Q: What does AM05 give for Ni3CoAl6 [#156]?
A: The formation energy is -0.56 eV/atom.

Q: What does PBE give for BaSrHf2O6 [R3m] (remark: doubtful)?
A: The formation energy is -3.39 eV/atom.

Q: What does revTPSS give for ZrTa7Si8 [#47] (remark: doubtful: it includes the strain energy of another functional's geometry)?
A: The formation energy is -0.36 eV/atom.

Task: estimate the r2SCAN result for B1 beryllium monoxide (remark: doubtful: it includes the strain energy of another functional's geometry).
Answer: formation energy -2.44 eV/atom
In the lab, BeO (P63mc) shows a formation enthalpy of -143.1 kcal/mol (298 K).

Task: estimate the r2SCAN result for HfTaSi4 [Amm2] (remark: doubtful: it includes the strain energy of another functional's geometry).
Answer: formation energy -0.38 eV/atom

Q: What does PBEsol give for TaNb4C5 [P-6m2]?
A: The formation energy is -0.22 eV/atom.

Q: What does PBE give for ZrAg5 [#216]?
A: The formation energy is 0.07 eV/atom.

Task: estimate the MACE-MPA-0 (machine-learned potential) result for ordered In1.5Al1.5NSb2 [#156].
Answer: formation energy 0.09 eV/atom

Task: estimate the AM05 result for CdMnSSe [R3m] (remark: not the ground state).
Answer: formation energy -0.39 eV/atom

Task: estimate the MACE-MPA-0 (machine-learned potential) result for LaBiAl2O6 [#125].
Answer: formation energy -2.82 eV/atom

Task: estimate the PBE+U result for Ag2MnSiO4 [#31].
Answer: formation energy -1.82 eV/atom

Q: What does rSCAN give for ordered GaP0.5As0.5 [#8]?
A: The formation energy is -0.48 eV/atom.

Task: estimate the PBE result for PbCdTe2 [#160].
Answer: formation energy -0.33 eV/atom

Q: What does PBEsol+D3 give for Au2BiSbS4 [#9] (remark: doubtful: it includes the strain energy of another functional's geometry)?
A: The formation energy is -0.01 eV/atom.

Task: estimate the PBE result for K2NaMoF6 [#225].
Answer: formation energy -2.64 eV/atom

Q: What does PBE give for Zn3B2Ge3C2 [#187]?
A: The formation energy is 0.67 eV/atom.

Q: What does MACE-MPA-0 (machine-learned potential) give for TiReFeNi [#99]?
A: The formation energy is -0.05 eV/atom.

Q: What does PBE+D2 give for AgCl [Pm-3m] (remark: doubtful: it includes the strain energy of another functional's geometry)?
A: The formation energy is -0.38 eV/atom.
In the lab, AgCl (Fm-3m) shows a formation enthalpy of -127 kJ/mol, or -0.6581 eV/atom (298.15 K).

Q: What does PET-OMat-S (machine-learned potential) give for PbSi3CGe3 [#25]?
A: The formation energy is 0.29 eV/atom.

Task: estimate the SevenNet-0 (machine-learned potential) result for HfZrVN3 [P3m1].
Answer: formation energy -1.46 eV/atom

Task: estimate the PET-OMat-S (machine-learned potential) result for LiCa4GaAs4 [Cm].
Answer: formation energy -0.99 eV/atom

Task: estimate the vdW-DF result for ordered LiTa0.5Nb0.5O3 [#15] (remark: doubtful: it includes the strain energy of another functional's geometry).
Answer: formation energy -2.79 eV/atom

Q: What does MACE-MPA-0 (machine-learned potential) give for MgFe6Ga6 [P6/mmm]?
A: The formation energy is -0.19 eV/atom.

Task: estimate the PET-OMat-S (machine-learned potential) result for Sc2In2AlN5 [I4mm].
Answer: formation energy -0.83 eV/atom

Task: estimate the PBEsol result for BiTaSe4 [#65].
Answer: formation energy -0.33 eV/atom

Task: estimate the LAK result for Li2HOCl [#62].
Answer: formation energy -1.87 eV/atom

Q: What does r2SCAN give for MnNi2Au [#25] (remark: doubtful: it includes the strain energy of another functional's geometry)?
A: The formation energy is -0.10 eV/atom.

Q: What does LDA give for InAuPdSn [#156] (remark: doubtful: it includes the strain energy of another functional's geometry)?
A: The formation energy is -0.39 eV/atom.

Q: What does rev-vdW-DF2 give for MgGe2TiTe5 [#156]?
A: The formation energy is -0.37 eV/atom.

Q: What does PW91 give for D03 Ni3Sn?
A: The formation energy is -0.14 eV/atom.
Measurements on Ni3Sn (MgCd3 type, P63/mmc) find a formation enthalpy of -24.6 kcal/mol (298 K).

Task: estimate the rev-vdW-DF2 result for ditin trioxide [#63].
Answer: formation energy -1.57 eV/atom

Task: estimate the r²SCAN+D3(BJ) result for diantimony tritelluride [#62].
Answer: formation energy -0.10 eV/atom
As measured, Sb2Te3 (rhombohedral, R-3m) has a formation enthalpy of -56.5 kJ/mol, or -0.117 eV/atom (298 K).